- La2MgSnO6 (space group P21/c): r2SCAN+U bulk modulus 148 GPa